1. HfVCo2Si2 (Pmc21): GGA-PBE crystallographic density D_x 8.416 g cm⁻³, average nearest-neighbor distance ⟨d_NN⟩ 2.383 Å, cell parameter a 3.689 Å, unit cell dimension b 6.983 Å, c-axis lattice parameter 6.181 Å, avg. NN distance at the V site (16 neighbors) 2.860 Å
2. Nb2TiN3 (niobium titanium nitride) (P2/m): GGA-PBE crystallographic density D_x 7.329 g cm⁻³, average nearest-neighbor distance ⟨d_NN⟩ 2.168 Å, cell parameter a 5.354 Å, unit cell dimension b 3.085 Å, c-axis lattice parameter 7.564 Å, conventional unit cell angle β 90.18 degrees
3. In3PAs2 (C2), C2 order with 56% unlike pairs: r²SCAN crystallographic density D_x 5.278 g cm⁻³, average nearest-neighbor distance ⟨d_NN⟩ 2.592 Å, cell parameter a 13.51 Å, unit cell dimension b 6.035 Å, c-axis lattice parameter 8.548 Å, conventional unit cell angle β 108.5 degrees
4. SnCdO2 (tin cadmium oxide) (P4mm): PBE+D3(BJ) crystallographic density D_x 6.415 g cm⁻³, average nearest-neighbor distance ⟨d_NN⟩ 2.221 Å, c-axis lattice parameter 4.326 Å, avg. NN distance at the Cd site (4 neighbors) 2.243 Å
5. AsTaCl8 (P2): PBE+D3(BJ) crystallographic density D_x 3.278 g cm⁻³, average nearest-neighbor distance ⟨d_NN⟩ 2.314 Å, cell parameter a 6.200 Å, unit cell dimension b 7.338 Å, c-axis lattice parameter 6.347 Å, conventional unit cell angle β 108.8 degrees
6. Mg2ScNbO6 (magnesium scandium niobium oxide) (Pmm2): GGA-PBEsol crystallographic density D_x 3.477 g cm⁻³, average nearest-neighbor distance ⟨d_NN⟩ 1.914 Å, cell parameter a 3.704 Å, unit cell dimension b 7.609 Å, c-axis lattice parameter 4.787 Å, avg. NN distance at the Mg site (6 neighbors) 2.296 Å
7. Sn4CdS3Te2 (R3m): GGA-PBE crystallographic density D_x 5.734 g cm⁻³, average nearest-neighbor distance ⟨d_NN⟩ 2.919 Å, cell parameter a 4.250 Å, c-axis lattice parameter 52.13 Å, avg. NN distance at the Cd site (6 neighbors) 2.859 Å
8. SnSi2 (I4/mmm): GGA-PBEsol crystallographic density D_x 5.163 g cm⁻³, average nearest-neighbor distance ⟨d_NN⟩ 2.684 Å, cell parameter a 3.315 Å, c-axis lattice parameter 10.24 Å, min. NN distance for Sn 3.018 Å
9. V2Zr2C3N (R-3m): GGA-PBEsol crystallographic density D_x 6.538 g cm⁻³, average nearest-neighbor distance ⟨d_NN⟩ 2.178 Å, cell parameter a 3.124 Å, c-axis lattice parameter 30.15 Å, avg. NN distance at the V site (6 neighbors) 2.121 Å
10. vacancy-ordered double perovskite Cs2PtI6, -1.2% biaxial strain parallel to (001): r²SCAN crystallographic density D_x 5.312 g cm⁻³, average nearest-neighbor distance ⟨d_NN⟩ 2.999 Å, d_min(Cs–first shell) 4.047 Å, longest center-to-vertex distance in the Cs coordination polyhedron 4.092 Å, strain along the (001) plane normal 1.152 %
11. cubic TiS2: GGA-PBEsol crystallographic density D_x 3.350 g cm⁻³, average nearest-neighbor distance ⟨d_NN⟩ 2.405 Å, cell parameter a 9.612 Å, avg. NN distance at the Ti site (6 neighbors) 2.405 Å; vs experimental value: TiS2 (hexagonal, P-3m1): density = 3.22 g/cm³
12. Mg2SSe (P3m1): GGA-PBE crystallographic density D_x 2.662 g cm⁻³, average nearest-neighbor distance ⟨d_NN⟩ 2.498 Å, cell parameter a 4.150 Å, c-axis lattice parameter 6.679 Å, avg. NN distance at the Mg site (4 neighbors) 2.530 Å
13. ScPS4 (I-4): LDA crystallographic density D_x 2.751 g cm⁻³, average nearest-neighbor distance ⟨d_NN⟩ 2.123 Å, cell parameter a 5.872 Å, c-axis lattice parameter 7.147 Å, avg. NN distance at the Sc site (4 neighbors) 2.503 Å
14. GaP (gallium phosphide) (Fmm2): rev-vdW-DF2 crystallographic density D_x 3.496 g cm⁻³, average nearest-neighbor distance ⟨d_NN⟩ 2.259 Å, cell parameter a 3.967 Å, unit cell dimension b 7.195 Å, c-axis lattice parameter 6.703 Å, avg. NN distance at the Ga site (3 neighbors) 2.263 Å; vs experimental value: GaP (zincblende, F-43m): density = 4.13 g/cm³ (300 K)
15. PbBeS2 (lead beryllium sulfide) (I4/mcm): r²SCAN crystallographic density D_x 6.022 g cm⁻³, average nearest-neighbor distance ⟨d_NN⟩ 2.392 Å, cell parameter a 7.135 Å, c-axis lattice parameter 6.074 Å, avg. NN distance at the Be site (4 neighbors) 2.177 Å
16. In2GaAlP4 (indium gallium aluminum phosphide) (P1), P1 ordered phase, 50% dissimilar pairs: GGA-PBEsol crystallographic density D_x 4.117 g cm⁻³, average nearest-neighbor distance ⟨d_NN⟩ 2.413 Å, cell parameter a 7.679 Å, unit cell dimension b 7.690 Å, c-axis lattice parameter 7.991 Å
17. Co2OSeI2 (P4mm): GGA-PBE crystallographic density D_x 5.795 g cm⁻³, average nearest-neighbor distance ⟨d_NN⟩ 2.421 Å, cell parameter a 3.787 Å, c-axis lattice parameter 9.324 Å, avg. NN distance at the Co site (2 neighbors) 1.895 Å
18. NaLaRuTaO6 (F-43m): GGA-PBEsol crystallographic density D_x 7.394 g cm⁻³, average nearest-neighbor distance ⟨d_NN⟩ 2.125 Å, cell parameter a 7.857 Å, avg. NN distance at the Ru site (6 neighbors) 1.968 Å
19. rock salt YAs, -2.25% [001] uniaxial strain: GGA-PBEsol crystallographic density D_x 5.841 g cm⁻³, average nearest-neighbor distance ⟨d_NN⟩ 2.808 Å, d_min(As–first shell) 2.808 Å, longest center-to-vertex distance in the As coordination polyhedron 2.880 Å, mean lateral strain ε_lat 0.242 %; vs experimental value: unstrained YAs (cubic, Fm-3m): density = 5.59 g/cm³
20. SrAl2TiO6 (strontium aluminum titanium oxide) (P4/mmm): r²SCAN crystallographic density D_x 4.830 g cm⁻³, average nearest-neighbor distance ⟨d_NN⟩ 1.960 Å, cell parameter a 3.665 Å, c-axis lattice parameter 7.307 Å, avg. NN distance at the Ti site (12 neighbors) 2.475 Å
21. RuCo2IrSi8 (ruthenium cobalt iridium silicide) (Pmmm): GGA-PBEsol crystallographic density D_x 6.438 g cm⁻³, average nearest-neighbor distance ⟨d_NN⟩ 2.321 Å, cell parameter a 3.769 Å, unit cell dimension b 5.771 Å, c-axis lattice parameter 7.540 Å, avg. NN distance at the Ir site (8 neighbors) 2.464 Å
22. SnBiF (tin bismuth fluoride) (P-6m2): GGA-PBEsol crystallographic density D_x 8.967 g cm⁻³, average nearest-neighbor distance ⟨d_NN⟩ 2.845 Å, cell parameter a 4.634 Å, c-axis lattice parameter 3.452 Å, avg. NN distance at the Bi site (14 neighbors) 3.222 Å
23. CuZnO2 (copper zinc oxide) (R-3m): GGA-PBEsol crystallographic density D_x 7.014 g cm⁻³, average nearest-neighbor distance ⟨d_NN⟩ 2.119 Å, cell parameter a 3.001 Å, c-axis lattice parameter 14.66 Å, min. NN distance for Cu 2.120 Å
24. CrFeAs2 (chromium iron arsenide) (P-3m1): GGA-PBEsol crystallographic density D_x 7.434 g cm⁻³, average nearest-neighbor distance ⟨d_NN⟩ 2.413 Å, cell parameter a 3.592 Å, c-axis lattice parameter 5.152 Å, avg. NN distance at the As site (6 neighbors) 2.443 Å